Calculated properties

Compound & Symmetry & Theory & Volume [Å³/atom] \\
\hline
Ag$_{15}$ZnIn$_{4}$ & P4/mmm & r2SCAN & 18.0 \\
Mn$_{6}$O$_{5}$F$_{7}$ & C2 & r²SCAN+U & 11.4 \\